Ga4N3As [P3m1], -1.5% uniaxial strain along [1-100] by DFT (PBEsol) -> lowest optical phonon at the zone centre (negative if imaginary) 46.76 cm⁻¹